Calculated properties

Q: What does r2SCAN meta-GGA give for GaAl4P5 in Imm2?
A: The maximum first-shell Ga–neighbour separation r_max is 2.369 Å.

Task: estimate the MS2 result for CoNi3Ge4 in R3, rhombohedral.
Answer: density of states within about 0.2 eV of the Fermi energy 0.528 states/eV per atom

Q: What does DFT (PBE) give for MgHfO3 in I4/mcm (remark: doubtful)?
A: The directional harmonic mean hole mass ⟨1/mh*⟩⁻¹ is 0.904 m_e.

Experiment gives WO3 (phase not stated) a Debye temperature of 380 K (1 to 55 K, calorimetric, heat capacity).
Q: What does DFT (PBE) give for ReO3-type tungsten trioxide?
A: The vt (polycrystal) is 4.301 km/s and the elastic Debye temperature θD is 591.1 K.

Q: What does EAM (force field) give for NiAg2Cu4 in I4mm (remark: doubtful: it relaxed to a cell whose proportions differ from the given one's by over 8%)?
A: The Hill-averaged shear modulus GH is 30.94 GPa, the VRH Young's modulus is 84.91 GPa, the elastic constant C11 is 139.9 GPa, the elastic constant C12 is 75.03 GPa, the elastic constant C13 is 115.3 GPa and the elastic constant C33 is 153.3 GPa.

Q: What does MACE-MPA-0 (machine-learned potential) give for NiCuAl2 in P4/mmm, tetragonal?
A: The mean atomic volume is 12.5 A^3/atom.

Q: What does DFT (PBEsol) give for Bi2MnFeO6 in R3 (+1% biaxial strain in the (0001) plane)?
A: The (0001) out-of-plane strain is -1.275 %.

Q: What does RPBE give for VW2 in Fmmm (+1.6% biaxial strain in the (001) plane)?
A: The mean atomic volume is 15.8 A^3/atom.

Task: estimate the SevenNet-0 (machine-learned potential) result for PbGe4Se3Te2 in R3m, rhombohedral (under biaxial strain of -1.2% in the (0001) plane).
Answer: mean atomic volume 27.3 A^3/atom

Task: estimate the PET-MAD-S 1.6 (machine-learned potential) result for CdHgSeTe in R3m, rhombohedral (under biaxial strain of +1% in the (0001) plane) (remark: without LO-TO splitting).
Answer: highest optical phonon frequency at Γ 157 1/cm

Q: What does GLLB-SC give for Bi6Te5Se in P3m1, trigonal (under biaxial strain of -3% in the (0001) plane)?
A: The calculated smallest direct gap is 0.265 eV.

Q: What does DFT (PBE) give for MoAg in Cmmm, orthorhombic ((100) plane strained biaxially by +2%, remaining dimensions unchanged)?
A: The calculated energy band gap is 0.00 eV.